Computed values

| Formula | Space group | Theory | Result |
|---|---|---|---|
| Cd2Mg4SSe2Te3 | Cm | PET-OMAD-S (machine-learned potential) | arithmetic mean of the Voigt and Reuss shear moduli 12.92 GPa; Hill-averaged Young's modulus 35.11 GPa; highest Γ-point phonon frequency of the simulation cell 315.8 cm-1; Cd6SSe2Te3–Mg6SSe2Te3 mixing energy (Cm endmembers as reference) 12.60 meV per atom |
| Si5Sn | P2/m | GFN1-xTB (tight binding) | arithmetic mean of the Voigt and Reuss shear moduli 38.20 GPa; Hill-averaged Young's modulus 98.64 GPa; highest Γ-point phonon frequency of the simulation cell 488.3 cm-1; Poisson's ratio from the Hill-averaged bulk and shear moduli 0.291; empirically predicted hardness HV 5.769 GPa; polycrystalline P-wave velocity 6.495 km/s |
| Co2Fe2MnNiPdPt | R3m | MACE-MPA-0 (machine-learned potential) | arithmetic mean of the Voigt and Reuss shear moduli 63.47 GPa; Hill-averaged Young's modulus 167.4 GPa; elastic constant C11 261.0 GPa; elastic constant C12 102.5 GPa; elastic constant C13 91.17 GPa; elastic constant C33 296.5 GPa |
| Bi3LiNa2S6 | C2/m | PET-OMat-S (machine-learned potential) | arithmetic mean of the Voigt and Reuss shear moduli 22.88 GPa; Hill-averaged Young's modulus 57.79 GPa; highest Γ-point phonon frequency of the simulation cell 249.4 cm-1; Poisson's ratio from the Hill-averaged bulk and shear moduli 0.263; polycrystalline P-wave velocity 3.728 km/s; transverse elastic wave velocity in the polycrystal 2.115 km/s |